{"compound": "trigonal Hg3Be3SeTe5", "space_group": "P3m1", "method": "HSE06 hybrid DFT", "calculated direct band gap [eV]": 0.506, "harmonic average of the effective mass of holes over crystal directions [m_e]": 0.240}